Ag / GFN1-xTB (tight binding) / G_Hill 23.69 GPa / Young's modulus (Voigt–Reuss–Hill average) 66.45 GPa / second-order elastic constant C11 133.2 GPa / second-order elastic constant C12 103.4 GPa / second-order elastic constant C44 32.29 GPa / ν_VRH 0.402; vs experimental value: shear modulus 29 GPa (polycrystal, cast block, average over directions, torsion), Young's modulus 83 GPa (fcc), C11 124 GPa (fcc, 298 K), C12 93 GPa (single crystal, 300 K), C44 45.4 GPa (fcc, single crystal, 298 K, adiabatic), Poisson's ratio 0.367 (fcc)
trigonal Al3PAs2 in P3m1 / r²SCAN+rVV10 / V/N 21.9 Å3/atom
Al4NPAs2 in R3m / PET-OMAD-S (machine-learned potential) / lowest ω_opt(Γ) (< 0 if imaginary) 55.60 cm-1
tetragonal CuMnAl2 in P4/mmm / PBE / calculated band gap 0.00 eV
monoclinic Sn2Cu3Ag3 in Pm, +1% [001] uniaxial strain / r²SCAN / cell length a 4.845 Å / unit-cell edge length b 4.523 Å / cell parameter along the c axis 6.047 Å / ρ_calc 9.420 g/cm³ / avg. NN distance rNN 2.733 Å / distance from tin to the closest atom in its first coordination shell 2.693 Å
monoclinic Mn9HfO20 in C2/m / PBE+U / cell length a 13.49 Å / unit-cell edge length b 6.403 Å / cell parameter along the c axis 7.012 Å / lattice angle β of the conventional cell 93.00 deg
VPb3 in Pm-3n / PW91 / N(E) within ~0.2 eV of EF 0.824 states/eV per atom / spin polarisation of the electronic states near the Fermi level 23.60 % / maximum local spin moment 2.656 μ_B
trigonal InGa2SbBi2 in P3m1, biaxially strained by -0.75% in the (0001) plane / r²SCAN+D3(BJ) / N(E) within ~0.2 eV of EF 0.036 states/eV per atom / strain energy 1.143 meV/atom / mean in-plane stress σ∥ (positive = tensile) -0.701 GPa